tetragonal strontium hydride fluoride (space group P4/nmm); RPA@r²SCAN; heat of formation: -2.40 eV atom⁻¹